First-principles data

GaIn₂O₆Sc (R3, rhombohedral) (+1.5% isotropic strain within the (0001) plane) was studied in GGA-PBE, where its directionally averaged hole effective mass (harmonic mean) equals 1.742 m_e.
Within r2SCAN+rVV10, Mn₂STe (Pm, monoclinic) is found to have a directionally averaged hole effective mass (harmonic mean) of 0.892 m_e and a largest on-site spin moment of 4.081 μ_B.